DFT results

| Crystal | Space group | Case | Theory | Formation energy [eV] |
|---|---|---|---|---|
| CdBaPF | P4/nmm, No. 129 | neutral Ba-site vacancy, 32 atoms per supercell, pure elements as reference | PET-OMat-S (machine-learned potential) | 5.24 |
| Ge3SSeTe | P3m1, No. 156 | neutral Ge-on-S antisite, 24 atoms per supercell, pure elements as reference | DFT-PBEsol | 1.34 |
| TiZr2N3 | P2/m, No. 10 | neutral Zr-site vacancy (site 3 of 3), 24 atoms per supercell, pure elements as reference | DFT-r2SCAN | 3.58 |
| pyrite-type RuS2 | - | neutral S-site vacancy, 24-atom supercell, Ru-rich conditions | DFT-PBEsol | 2.94 |